DFT results

According to r2SCAN+rVV10, the reaction Hf-O + NH3 → Hf-NH2 + H-O of one molecule with one Hf-O bond in amorphous Hf2Si2O5N2 (at one 1.96 Å bond picked for a low product, with the attacked Hf bonded to 6 O, and the leaving O to 2 Hf at an angle of 147° to the bond) (remark: this method missed its lab check on reaction energies; a learned potential made the glass; other bonds change too; the search is unsure in glasses with a metal; the attacked bond doesn't fully break) has a reaction energy (from the free gas and the empty glass, negative if favourable) of -1.62 eV. According to DD-PBE0 on HSE06 geometries, substitutional Na on the Zn site next to substitutional N on the O site in wurtzite zinc(II) oxide (P63mc, no. 186) (charge +2, spin 1, about C1 symmetry) (remark: such values missed their lab check; not corrected for spin contamination; values under 150 MHz may be the supercell's) has a zero-field splitting D (spin-spin part only) of 33740 MHz and a size of the zero-field splitting E (spin-spin part only) of 36 MHz. According to r2SCAN on HSE06 geometries, substitutional Zn on the Ga site next to substitutional Ca on the Ga site in monoclinic gallium(III) oxide (charge -1, spin 1/2, on the Ga site with 4 O at a mean 1.84 Å and the Ga site with 6 O at a mean 2.00 Å, about C1 symmetry) has a net spin on all the Ca atoms of 0.00 electrons, a net spin on all the Ga atoms of -0.01 electrons, a net spin on all the O atoms of 1.00 electrons and a net spin on all the Zn atoms of 0.02 electrons. At the rev-vdW-DF2 level, ZrCp2Cl2 adsorbed on Si-terminated ZrSi2(021) (axes c < a < b) shows a zero-point energy change on adsorption of 0.01 eV, a net Bader charge on the adsorbate of -0.26 e, a work function change on adsorption (one adsorbate per 1.53 nm²) of -0.98 eV and a highest harmonic wavenumber of the adsorbate of 3159 cm-1. According to HSE, Sb at a substitutional site next to C at a substitutional site in diamond cubic silicon (net spin 0 μB at charge +1 and 1 μB at charge 0) (remark: the pair isn't bound at some charges; such energies were too low in their lab check) has a vertical photoionization energy (electron release from charge 0) of 0.60 eV and a vertical emission energy if radiative (hole capture at charge 0) of 0.54 eV. At the r²SCAN level, an In atom (with a share of the trapped electrons; neighbours O at 2.15, 2.17, 2.18, 2.22 and 2.29 Å; nearest metal In at 2.94 Å; 1.89 Å from the defect) at an O vacancy with one H 2.5 Å away (charge -1; as H on metal; the missing O was bonded to 2 In and 2 Zn; the metals nearest to the vacant site are In at 1.6 Å, In at 1.9 Å, In at 2.5 Å, Zn at 2.5 Å and Zn at 2.8 Å) in non-crystalline In–Ga–Zn oxide with [In]:[Ga]:[Zn] = 5:1:6 (remark: a learned potential made the glass; it may ionize in a larger cell; metals trap two of the electrons, and in HSE06 such forms are almost never as stable as charge +1; includes a lasting rearrangement of the glass) shows a gain of s electrons in the atom's sphere (relative to the same atom without the defect) of 0.06. According to HSE, Fe on Mo's site beside O on S's site in free-standing monolayer 2H-MoS2 (remark: not checked against measurements) has a binding energy (positive if they attract) (between neutral defects) of 0.44 eV. According to HSE, the Cu interstitial next to substitutional Zn on the Al site in corundum (aluminum oxide) (charge +1, spin 1/2, about C1 symmetry, nucleus: Cu with 6 O at 1.95 to 2.09 Å, 1 Zn at 2.18 Å and 1 Al at 2.28 Å, part of the defect and with the most spin) (remark: transition-metal guests' couplings missed their lab check; much of the isotropic part may be the PAW potential's error; the orbital term is left out, and may be large) has an isotropic ⁶³Cu hyperfine coupling a of -286 MHz. At the r²SCAN level, a freestanding 3.07 nm thick membrane with (100) surface orientation, made of cubic cobalt monosilicide (P213, no. 198) (56 atomic layers, both faces Co/Si-terminated and cut 1.32 Å above the next Co/Si layer) (remark: not checked against measurements; magnetic here, unlike the bulk, perhaps spuriously) shows an excess energy over the bulk crystal (0 K) of 0.111 eV/atom and an excess energy per nominal surface area (0 K) of 2.60 J/m². At the HSE level, Nb on Zn's site in MgZn7Se8 (F-43m) (an ordered alloy, on the 4b site with 4 Se neighbours at a mean 2.47 Å) shows a lowest stable charge of 0.00 e. According to r2SCAN+rVV10, the ligand transfer F* + SiCl2(CH3)2 → Cl* + SiFCl(CH3)2, which hands Cl to a top Pb atom (originally bonded to 7 F) on β-PbF2 (111) facet (1.35 nm² cell) (remark: this method missed its lab check on barriers; a barrierless path may exist; a lower path may exist) has an activation barrier (from the start of the path) of 0.21 eV and a transition-state energy (relative to the separated reactants) of -0.27 eV. According to B3LYP-D4/C-PCM, SiH(GeH3)(OH)-H in aqueous solution (before any attack on the bond shown by the dash) has a Si-H distance (bond to the leaving group) of 1.482 Å. At the harmonic transition-state theory on rev-vdW-DF2 level, SiHCl3(ads) → SiCl3(ads) + H(ads) on Si-terminated tetragonal MoSi2(112), C6H6-precovered at 1.8 nm⁻² (1.65 nm² cell) (remark: this method missed its lab check on clean surfaces' barriers; only an estimate, as no saddle converged; may be too fast, as any rise to the separated fragments isn't counted) shows a log10 of the forward rate constant in s⁻¹ (200 °C) of 7.3, a log10 of the forward rate constant in s⁻¹ (300 °C) of 8.1 and a log10 of the forward rate constant in s⁻¹ (400 °C) of 8.7. At the HSE06-D3(BJ) on r2SCAN+rVV10 geometries level, one Cl atom on free-standing graphene with a 21.8° tilt boundary of pentagons and heptagons (remark: barely checked against measurements; a lower site may be missing) shows a binding energy (at its deepest site, against the free atom, positive if bound) of 0.81 eV, an energy relative to ½ Cl2 (at its deepest site) of 0.51 eV and an energy relative to an adatom on the pristine sheet (at its deepest site) of -0.13 eV. At the r2SCAN on r2SCAN+rVV10 geometries level, a surface O atom (bonded to H and 2 Hf; 0.5 Å below the adsorbate-free surface's top heavy atom) beside reacted HBr (split into Br (on Hf) and H (on O)) on clean amorphous HfO2 (coverage 0.84 per nm²) (remark: one small patch, and a learned potential made the glass; other products may be lower) shows a Bader charge of O (ground state) of -1.33 e and a Bader charge of O (with the core hole, counting its charge) of -0.81 e. According to r²SCAN, an Al vacancy defect next to the O interstitial in hexagonal Al3Y (P63/mmc, no. 194) (in a hole beside the vacant site) has a relaxation volume (288-site supercell) of -0.1 Å³, a distance from the defect atom to the nearest Al atom of 1.87 Å, a distance from the O defect atom to the center of the vacant site of 2.42 Å and a Bader charge of the O defect atom of -1.73 e.